Calculated properties

r2SCAN+rVV10//rev-vdW-DF2 run on the reaction AlCpCl2* → AlCl2* + (Cp)* on Al-terminated RuAl(100) (remark: the same calculation in rev-vdW-DF2 missed its lab check; the saddle has no imaginary mode on a rigid slab; close to its periodic image, so may depend on the cell's size; the saddle is mainly another motion than the bond's breaking) finished: Ea from the adsorbed reactant = 0.99 eV, apparent activation energy relative to the gas-phase reactant = -1.43 eV
r2SCAN+rVV10 run on MoO2Cl2 adsorbed on the clean W(110) surface, adsorbed as the whole molecule, 0.88 per square nanometre (remark: partly dissociated, with a bond stretched by over 18%; at best metastable, as a reacted form is lower in r2SCAN+rVV10) finished: deformation energy of the surface = 0.55 eV, adsorbate strain energy (distortion/interaction analysis) = 8.20 eV, interaction energy between the deformed adsorbate and the deformed surface = -13.94 eV, ΔEc,nl on adsorption (nonlocal dispersion term) = -0.71 eV, zero-point energy change upon adsorption (ΔZPE) = -0.01 eV, highest harmonic wavenumber of the adsorbate = 507 cm^-1
BEEF-vdW on rev-vdW-DF2 geometries run on pristine anatase TiO2(101), ordered monolayer of the carboxylic acid C3H6O2 (R-COOH → RCOO* + H*, R = ethyl, H* on a surface anion), 5.17 molecules/nm², 2 per cell (remark: not checked against measurements; protons moved, so the layer isn't quite the equation's product) finished: average reaction energy per adsorbate (uncoated surface and gas as reference, negative = favourable) = -1.01 eV
ωB97M-V//r2SCAN+rVV10 run on non-crystalline HfO2 with 6.7 surface OH groups per square nanometer, reaction Ru(tmm)(CO)3 → Ru(tmm)(CO)2* + CO (Ru(tmm)(CO)3 = tricarbonyl(trimethylenemethane)ruthenium) at a full inhibitor layer of ethanol (bound by EtOH + OH* → C2H5O* + H2O; 5.9 per nm²), less one molecule per cell,, 1.19 nm² surface unit cell (remark: not checked against measurements; one patch of a glass that a learned potential made) finished: ETS − E(separated reactants) = 1.50 eV, energy barrier with respect to the adsorbed state = 2.25 eV, transition-state energy difference between the inhibited and uninhibited surfaces (inhibited − uninhibited, each at its best site) = 0.79 eV, reaction energy from the separated reactants to the adsorbed products = 1.22 eV, net reaction energy with reactants and products at infinite separation = 1.63 eV
PBEsol ΔSCF on r2SCAN+rVV10 geometries run on (0001) face of SiC (4H polytype) bearing one OH per uppermost Si atom, surface O atom (bonded to H and Si, and to Mo of the adsorbate; donating an H bond to O; level with the adsorbate-free surface's top heavy atom; one of 2 alike) beside the adsorbed product of the step O-H* + MoO2Cl2 → O-MoO2Cl* + HCl, adsorption density 1.02 nm⁻² (remark: its lab check passed, but had no case like this; an idealized termination; the product may have lower forms) finished: O 1s BE (vs. E_vac of the adsorbate-free surface, one-point calibration to experiment) = 537.09 eV
r2SCAN+rVV10 run on perovskite polymorph of SrSnO3, coherent (110) layer, biaxial misfit strain um = +2%, Pnma phase (remark: not checked against measurements) finished: total-energy difference (strained minus stress-free cell) = 42.8 meV per formula unit, average in-plane stress σ_avg (> 0 for tension) = 5.1 GPa
ωB97M-V//ωB97X-D3(BJ) run on gas-phase dissociation SiMe2F(NHSiMe3)⁺ → SiMe2F⁺ + NHSiMe3 (remark: not checked against measurements) finished: dissociation energy at 0 K = 3.23 eV
HSE06 + Boltzmann transport with a constant mean free path run on hexagonal close-packed Zr, after r2SCAN structural relaxation (remark: not checked against measurements) finished: orbital contribution to the transverse MR ratio (3-axis avg., B·λ = 100 T·nm) = 0.37 %, orbital contribution to the transverse MR ratio (3-axis avg., B·λ = 1000 T·nm) = 22 %, longitudinal orbital magnetoresistance Δρ/ρ at Bℓ = 100 T nm, averaged over three axes = 0.10 %, longitudinal orbital magnetoresistance Δρ/ρ at Bℓ = 1000 T nm, averaged over three axes = 2.8 %